Simulation summary

interstitial W impurity in hydrogenated silicon nitride dielectric (amorphous SiN:H, [H] = 20 at.%), q = +3, midgap Fermi level, mean over the most stable site in each supercell
functional: DD-PBE0 on r2SCAN geometries
remark: not checked against measurements; the glass is a bond-switching model; the glass settled further in some cells
incorporation energy relative to an isolated W atom: -1.42 eV

bare TiN (100) substrate, C atom (bonded to H and 2 C, and to Ti of the surface; one of 2 alike) of intact adsorbed CoCp(CO)2, adsorbed at a surface density of 0.86 × 10¹⁴ per cm²
functional: r2SCAN ΔSCF on r2SCAN+rVV10 geometries
remark: not checked against measurements; partly dissociated, with a bond stretched by over 18%
core-level C 1s binding-energy shift (relative to C bonded to H, 2 C and Co in gaseous CoCp(CO)2, after adding the adsorbate-free surface's work function): -3.86 eV
initial-state part of the C 1s shift (relative to C bonded to H, 2 C and Co in gaseous CoCp(CO)2, after adding the adsorbate-free surface's work function): -1.73 eV
final-state (screening) part of the C 1s shift (relative to C bonded to H, 2 C and Co in gaseous CoCp(CO)2, after adding the adsorbate-free surface's work function): -2.13 eV